DFT results

r2SCAN with hybrid band edges run on a-Hf0.6Ta0.4O1.6N0.4 in contact with 4H-SiC (remark: a learned potential made the glass) finished: hole barrier = 1.372 eV
r2SCAN with HSE06 band edges run on W/SiGe (110) interface finished: electron barrier = 0.41 eV, hole barrier = 0.62 eV
r2SCAN with HSE06 band edges run on TiSi/CdS (0001) interface (remark: this method failed a lab check: a barrier's change between two contacts on one III–V crystal; this method failed a lab check: a barrier's change between two nitrides or other such compounds on Si or Ge) finished: electron barrier = -0.14 eV, hole barrier = 2.30 eV
r2SCAN with HSE06 band edges run on PdZn/diamond (111) interface (remark: this method failed its lab check) finished: electron barrier = 4.10 eV, hole barrier = 1.20 eV
r2SCAN run on substitutional Sn on the Ga site at the Au(001)/GaAs(001) interface, 1.56·10¹⁴ at./cm² (remark: the reference site may not be converged; a lone dopant may differ; an idealized interface; this method failed its lab check on Si and Ge) finished: segregation energy (from the interior of GaAs) = -1.29 eV
r2SCAN+rVV10 with HSE06 band edges run on Ag (111)/YAlO3 (100) stack finished: electron barrier = 3.37 eV
r2SCAN+rVV10 with HSE06 band edges run on P-3m1 BaMg2As2 (0001) with a Cmcm BaZnOS (010) overlayer finished: valence offset (film less substrate) = -2.22 eV, conduction offset (film less substrate) = -0.42 eV
r2SCAN+rVV10 run on P6_3/mmc Ti3Al (10-10)/P6_3/mmc MoTe2 (0001) stack finished: shortest distance across = 2.67 Å, interface dipole = -0.79 eV